crystal; symmetry; method; density of states N(E) averaged over approximately EF ± 0.2 eV [states/eV per atom]
Mo6RuNi; Pm-3; SCAN; 1.134